{"compound": "amorphous-phase InGaZnO4", "system": "pristine", "method": "LAK ΔSCF on r2SCAN geometries", "remark": "such values missed their lab check; a learned potential made the glass", "change in the mean binding-energy difference O 1s less In 3d (relative to crystalline In2O3, highest of 8 quenched samples) [eV]": 0.26, "1σ spread of the change in the mean binding energy difference (O 1s − In 3d) across 8 quenched samples [eV]": 0.08, "change in the mean binding-energy difference O 1s less Zn 2p (relative to crystalline ZnO, mean over 8 quenched samples) [eV]": -0.33, "change in the mean binding-energy difference O 1s less Zn 2p (relative to crystalline ZnO, lowest of 8 quenched samples) [eV]": -0.51, "change in the mean binding-energy difference O 1s less Zn 2p (relative to crystalline ZnO, highest of 8 quenched samples) [eV]": -0.23, "1σ spread of the change in the mean binding energy difference (O 1s − Zn 2p) across 8 quenched samples [eV]": 0.1}
{"compound": "amorphous In-Ga oxide (In:Ga = 3:1)", "system": "defect-free, quenched sample 1", "method": "r2SCAN ΔSCF", "remark": "such values missed their lab check; a learned potential made the glass", "shift of the mean ΔBE (O 1s − In 3d) from its value in crystalline In2O3 [eV]": 0.00, "change in the average O 1s − Ga 2p binding energy difference relative to crystalline β-Ga2O3 [eV]": -0.46}
{"compound": "amorphous In-Ga-Zn-O (In:Ga:Zn = 1:3:2)", "system": "pristine structure from quench run 1", "method": "LAK ΔSCF on r2SCAN geometries", "remark": "such values missed their lab check; a learned potential made the glass", "shift of the mean ΔBE (O 1s − In 3d) from its value in crystalline In2O3 [eV]": 0.20, "change in the average O 1s − Ga 2p binding energy difference relative to crystalline β-Ga2O3 [eV]": -0.24, "shift of the mean ΔBE (O 1s − Zn 2p) from its value in crystalline ZnO [eV]": -0.19}
{"compound": "a-InGaO (In:Ga = 2:1)", "system": "pristine structure from quench run 2", "method": "HSE06 ΔSCF on r2SCAN geometries", "remark": "such values missed their lab check; a learned potential made the glass", "shift of the mean ΔBE (O 1s − In 3d) from its value in crystalline In2O3 [eV]": -0.03, "change in the average O 1s − Ga 2p binding energy difference relative to crystalline β-Ga2O3 [eV]": -0.39}
{"compound": "amorphous In-Ga-Zn-O (In:Ga:Zn = 10:1:1)", "system": "pristine", "method": "r2SCAN ΔSCF", "remark": "such values missed their lab check; a learned potential made the glass", "change in the mean binding-energy difference O 1s less In 3d (relative to crystalline In2O3, highest of 4 quenched samples) [eV]": -0.03, "1σ spread of the change in the mean binding energy difference (O 1s − In 3d) across 4 quenched samples [eV]": 0.06, "change in the mean binding-energy difference O 1s less Zn 2p (relative to crystalline ZnO, mean over 4 quenched samples) [eV]": -0.54, "change in the mean binding-energy difference O 1s less Zn 2p (relative to crystalline ZnO, lowest of 4 quenched samples) [eV]": -0.63, "change in the mean binding-energy difference O 1s less Zn 2p (relative to crystalline ZnO, highest of 4 quenched samples) [eV]": -0.34, "1σ spread of the change in the mean binding energy difference (O 1s − Zn 2p) across 4 quenched samples [eV]": 0.13}
{"compound": "a-InZnO (In:Zn = 2:1)", "system": "pristine structure from quench run 1", "method": "r2SCAN ΔSCF", "remark": "such values missed their lab check; a learned potential made the glass", "shift of the mean ΔBE (O 1s − In 3d) from its value in crystalline In2O3 [eV]": -0.14, "shift of the mean ΔBE (O 1s − Zn 2p) from its value in crystalline ZnO [eV]": -0.60}
{"compound": "amorphous In-Ga-Zn-O (In:Ga:Zn = 3:2:1)", "system": "pristine structure from quench run 1", "method": "LAK ΔSCF on r2SCAN geometries", "remark": "such values missed their lab check; a learned potential made the glass", "shift of the mean ΔBE (O 1s − In 3d) from its value in crystalline In2O3 [eV]": 0.13, "change in the average O 1s − Ga 2p binding energy difference relative to crystalline β-Ga2O3 [eV]": -0.39, "shift of the mean ΔBE (O 1s − Zn 2p) from its value in crystalline ZnO [eV]": -0.35}
{"compound": "amorphous In-Ga-Zn-O (In:Ga:Zn = 3:1:2)", "system": "pristine structure from quench run 7", "method": "HSE06 ΔSCF on r2SCAN geometries", "remark": "such values missed their lab check; a learned potential made the glass", "shift of the mean ΔBE (O 1s − In 3d) from its value in crystalline In2O3 [eV]": -0.03, "change in the average O 1s − Ga 2p binding energy difference relative to crystalline β-Ga2O3 [eV]": -0.46, "shift of the mean ΔBE (O 1s − Zn 2p) from its value in crystalline ZnO [eV]": -0.39}
{"compound": "amorphous In-Ga-Zn oxide (In:Ga:Zn = 1:1:2)", "system": "defect-free, quenched sample 2", "method": "HSE06 ΔSCF on r2SCAN geometries", "remark": "such values missed their lab check; a learned potential made the glass", "shift of the mean ΔBE (O 1s − In 3d) from its value in crystalline In2O3 [eV]": 0.18, "change in the average O 1s − Ga 2p binding energy difference relative to crystalline β-Ga2O3 [eV]": -0.26, "shift of the mean ΔBE (O 1s − Zn 2p) from its value in crystalline ZnO [eV]": -0.28}
{"compound": "amorphous In-Ga-Zn oxide (In:Ga:Zn = 2:1:1)", "system": "defect-free, quenched sample 7", "method": "HSE06 ΔSCF on r2SCAN geometries", "remark": "such values missed their lab check; a learned potential made the glass", "shift of the mean ΔBE (O 1s − In 3d) from its value in crystalline In2O3 [eV]": -0.05, "change in the average O 1s − Ga 2p binding energy difference relative to crystalline β-Ga2O3 [eV]": -0.38, "shift of the mean ΔBE (O 1s − Zn 2p) from its value in crystalline ZnO [eV]": -0.37}
{"compound": "amorphous In-Ga-Zn-O (In:Ga:Zn = 5:1:6)", "system": "pristine structure from quench run 3", "method": "HSE06 ΔSCF on r2SCAN geometries", "remark": "such values missed their lab check; a learned potential made the glass", "shift of the mean ΔBE (O 1s − In 3d) from its value in crystalline In2O3 [eV]": -0.09, "change in the average O 1s − Ga 2p binding energy difference relative to crystalline β-Ga2O3 [eV]": -0.47, "shift of the mean ΔBE (O 1s − Zn 2p) from its value in crystalline ZnO [eV]": -0.31}
{"compound": "amorphous In-Ga-Zn-O (In:Ga:Zn = 1:4:1)", "system": "pristine structure from quench run 1", "method": "r2SCAN ΔSCF", "remark": "such values missed their lab check; a learned potential made the glass", "shift of the mean ΔBE (O 1s − In 3d) from its value in crystalline In2O3 [eV]": 0.25, "change in the average O 1s − Ga 2p binding energy difference relative to crystalline β-Ga2O3 [eV]": -0.14, "shift of the mean ΔBE (O 1s − Zn 2p) from its value in crystalline ZnO [eV]": -0.33}
{"compound": "amorphous In-Ga-Zn-O (In:Ga:Zn = 2:2:1)", "system": "pristine structure from quench run 7", "method": "LAK ΔSCF on r2SCAN geometries", "remark": "such values missed their lab check; a learned potential made the glass", "shift of the mean ΔBE (O 1s − In 3d) from its value in crystalline In2O3 [eV]": 0.06, "change in the average O 1s − Ga 2p binding energy difference relative to crystalline β-Ga2O3 [eV]": -0.29, "shift of the mean ΔBE (O 1s − Zn 2p) from its value in crystalline ZnO [eV]": -0.27}
{"compound": "amorphous In-Ga-Zn-O (In:Ga:Zn = 5:1:3)", "system": "pristine", "method": "LAK ΔSCF on r2SCAN geometries", "remark": "such values missed their lab check; a learned potential made the glass", "change in the mean binding-energy difference O 1s less In 3d (relative to crystalline In2O3, highest of 4 quenched samples) [eV]": 0.08, "1σ spread of the change in the mean binding energy difference (O 1s − In 3d) across 4 quenched samples [eV]": 0.06, "change in the mean binding-energy difference O 1s less Zn 2p (relative to crystalline ZnO, mean over 4 quenched samples) [eV]": -0.49, "change in the mean binding-energy difference O 1s less Zn 2p (relative to crystalline ZnO, lowest of 4 quenched samples) [eV]": -0.58, "change in the mean binding-energy difference O 1s less Zn 2p (relative to crystalline ZnO, highest of 4 quenched samples) [eV]": -0.37, "1σ spread of the change in the mean binding energy difference (O 1s − Zn 2p) across 4 quenched samples [eV]": 0.09}
{"compound": "amorphous In-Ga-Zn oxide (In:Ga:Zn = 1:2:1)", "system": "defect-free", "method": "r2SCAN ΔSCF", "remark": "such values missed their lab check; a learned potential made the glass", "change in the mean binding-energy difference O 1s less In 3d (relative to crystalline In2O3, highest of 4 quenched samples) [eV]": 0.20, "1σ spread of the change in the mean binding energy difference (O 1s − In 3d) across 4 quenched samples [eV]": 0.06, "change in the mean binding-energy difference O 1s less Zn 2p (relative to crystalline ZnO, mean over 4 quenched samples) [eV]": -0.26, "change in the mean binding-energy difference O 1s less Zn 2p (relative to crystalline ZnO, lowest of 4 quenched samples) [eV]": -0.36, "change in the mean binding-energy difference O 1s less Zn 2p (relative to crystalline ZnO, highest of 4 quenched samples) [eV]": -0.18, "1σ spread of the change in the mean binding energy difference (O 1s − Zn 2p) across 4 quenched samples [eV]": 0.08}
{"compound": "amorphous-phase In2O3", "system": "pristine structure from quench run 1", "method": "r2SCAN ΔSCF", "remark": "such values missed their lab check; a learned potential made the glass", "shift of the mean ΔBE (O 1s − In 3d) from its value in crystalline In2O3 [eV]": -0.14}